First-principles data

- Cl transfer from TiCpCl3* to AlH3* to form TiCpCl2* and AlH3Cl* on Al-terminated Al3Ti(110): harmonic transition-state theory on r²SCAN+rVV10//rev-vdW-DF2 (remark: the same calculation in rev-vdW-DF2 missed its lab check on barriers; may include the slab's own magnetism; only an estimate, as no saddle converged) log10 of the site-normalized forward rate constant in s⁻¹ at unit coverages, 200 °C 6.5, log10 of the site-normalized forward rate constant in s⁻¹ at unit coverages, 300 °C 7.5, log10 of the site-normalized forward rate constant in s⁻¹ at unit coverages, 400 °C 8.3, log10 of the reverse rate constant in s⁻¹ at 300 °C, per site at unit coverages -1.0
- gas-phase dissociation ZnMe(NCO)⁻ → Zn(NCO) + CH3⁻: ωB97M-V//ωB97X-D3(BJ) (remark: not checked against measurements) 0 K dissociation energy 3.53 eV
- B-O bond-breaking step in wet etching of B2O3 (modeled by the B(OH)2-OB(OH)2 cluster) by liquid water, +3 explicit H2O, pure H2O, associative: r²SCAN-D4/SMD//B3LYP-D4 (remark: this method missed its lab check; the change with temperature is unreliable) log₁₀(k_TST/s⁻¹) per bond (pure H₂O, 80 °C) 5.1, log₁₀(k_TST/s⁻¹) per bond (pure H₂O, 160 °C) 5.0
- reaction Ru(C6H6)(chd)* → Ru(chd)* + C6H6* on Al-terminated RuAl(100), chd: 1,3-cyclohexadiene: RPBE//rev-vdW-DF2 (remark: only an estimate, as no saddle converged; the reactant is unbound in this method, so this means little) Ea from the adsorbed reactant 1.64 eV
- HfB12 [Fm-3m], r2SCAN structure: PBEsol average Fermi velocity 11.5 ×10⁵ m/s
- isolated Cu adatom on the bare GaAs(110) surface: transition-state theory on PBEsol with r²SCAN+rVV10's prefactor (remark: the same calculation in r2SCAN+rVV10 missed its lab check on barriers; the adatom is metastable, as it's lower once it enters or rearranges the surface) single-path hopping rate in the second most favorable direction at 25 °C 0.00026 s⁻¹, single-path hopping rate in the second most favorable direction at 100 °C 0.38 s⁻¹, single-path hopping rate in the second most favorable direction at 250 °C 1600 s⁻¹, single-path hopping rate in the second most favorable direction at 400 °C 160000 s⁻¹
- one N atom replacing one O atom in amorphous In-Ga-Zn oxide (In:Ga:Zn atomic ratio 2:3:1), O site coordinated by one Ga (1.86 Å), one Zn (2.05 Å) and two In (2.10, 2.30 Å) in the pristine host, Fermi level at CBM, relative to ½N2 and ½O2: HSE06 (relaxed in HSE06) (remark: a learned potential made the glass; not checked against measurements, and a related check on crystals missed; one site in one model) formation energy of the defect in the +1 charge state 5.30 eV, formation energy of the defect in the 0 charge state 5.02 eV, formation energy of the defect in the -1 charge state 3.65 eV
- bare NiAl(110) surface, N atom (bonded to N, and to Al and 2 Ni of the surface) of intact adsorbed N2O, areal coverage of 1.08 per square nanometer: RPBE ΔSCF on r²SCAN+rVV10 geometries (remark: its lab check passed, but had no case like this; at best metastable, as a reacted form is lower) binding energy of the N 1s photoemission line (zero at the Fermi level, calibrated using one measured line) 398.08 eV
- Co(acac)2 adsorbed on Si-terminated CoSi2(111) precovered with 4.0 Si per nm², 1.49 nm² cell, acac: acetylacetonate: RPBE//rev-vdW-DF2 (remark: the same calculation in rev-vdW-DF2 missed its lab check on clean surfaces) adsorption energy, with more negative values meaning stronger binding 0.08 eV
- O-terminated TiN(111) (1 ML of O on the sites of the next N layer, with H on one third of the O atoms), C atom (in C5H14AlO; bonded to H, O and 2 C) of reacted AlMe2(OiPr) (turned into C5H14AlO (with H from the slab, on O)), areal coverage of 1.08 per square nanometer: r²SCAN ΔSCF on r²SCAN+rVV10 geometries (remark: not checked against measurements; an idealized termination; other products may be lower) initial-state part of the C 1s shift (relative to C bonded to H, O and 2 C in gaseous AlMe2(OiPr), after adding the adsorbate-free surface's work function) 0.60 eV
- ruthenium (Ru) [P6_3/mmc, hexagonal], (0 1 -1 12) surface plane, non-reconstructed, misoriented from the (0001) plane: PBEsol (remark: not checked against measurements) work function Φ 4.94 eV
- gas-phase reaction Sb(NMe2)3 → SbH(NMe2)2 + MeN=CH2: transition-state theory on PBE0-D3(BJ) (remark: not checked against measurements) log10[k∞(200 °C)/s⁻¹] -11.8, log10[k∞(300 °C)/s⁻¹] -7.4, log10[k∞(400 °C)/s⁻¹] -4.3